Calculated properties

Crystal, System, Theory, Remark, Result
a-SiO2 (4.1 OH/nm²), "C atom (in a molecule with no bond to the surface; bonded to H, 2 C and Ru; one of 4 alike) of intact adsorbed tricarbonyl(1,3-cyclohexadiene)ruthenium, coverage 0.69 per nm²", r2SCAN+rVV10, "one small patch, and a learned potential made the glass; the surface is metastable, as it has a lower form", C-H bond distance 1.09 Å; minimum bond distance r_min(C–C) 1.43 Å; max. C-C bond distance 1.51 Å; C-Ru bond distance 2.23 Å; height above the topmost non-hydrogen atom of the adsorbate-free surface 2.1 Å
adsorbate-free Mo (110) facet, "C atom (bonded to H and 2 C, and to Mo of the surface; C-C 1.43 to 1.45 Å, C-surface Mo 2.58 Å; one of 2 alike) of intact adsorbed benzotriazole, coverage 0.89 per nm²", r2SCAN+rVV10, -, C-H bond distance 1.08 Å; height above the topmost non-hydrogen atom of the adsorbate-free surface 2.4 Å